Compound & Space group & Theory & Result \\
\hline
LiMnN$_2$ & No. 122 & r²SCAN & atomic volume 10.7 A^3/atom \\
MgBeS$_2$ & No. 122 & G₀W₀@r2SCAN & theoretical G0W0+SOC direct band gap 5.10 eV; theoretical offset of the smallest direct gap above the band gap in G0W0 with SOC 0.00 eV \\
gamma-Ca2SiO4 & Pnma & HSE06 & theoretical minimum direct energy gap 6.06 eV \\
CaSc$_3$Ge$_4$Te$_4$ & No. 99 & r2SCAN+rVV10 & atomic volume 23.2 A^3/atom \\